| Compound | Space group | Method | Result |
|---|---|---|---|
| Y2FeCo3 | No. 194 | r2SCAN | μ_0M 0.71 T; spin polarisation P(E_F) -55 % |
| Ba2MnB6O12 | No. 148 | r2SCAN+U | μ_0M 0.24 T |
| W2MnRh9 | No. 123 | r2SCAN | μ_0M 0.27 T; spin polarisation P(E_F) 15 % |
| Cu3ZnCo4O12 | No. 204 | r2SCAN+U | μ_0M 0.026 T; spin polarisation P(E_F) -31 % |
| CsCdPuSe3 | No. 63 | r2SCAN+rVV10 | μ_0M 0.30 T |
| Fe14CoGe | No. 65 | r2SCAN | μ_0M 2.39 T; spin polarisation P(E_F) -39 % |
| Li5PtO5 | C2/m | r2SCAN | μ_0M 0.11 T; spin polarisation P(E_F) -91 % |
| Ba2PtO4 | No. 139 | r2SCAN | μ_0M 0.019 T; spin polarisation P(E_F) -1 % |
| SrSc(BO3)2 | No. 148 | r2SCAN | μ_0M 0.095 T; spin polarisation P(E_F) -100 % |
| CuC2O4·3H2O | Pcca | r2SCAN+U+rVV10 | μ_0M 0.076 T |
| GdRuB2 | No. 62 | r2SCAN | μ_0M 1.53 T; spin polarisation P(E_F) 15 % |
| CsKPaF6 | No. 163 | r2SCAN | μ_0M 0.052 T |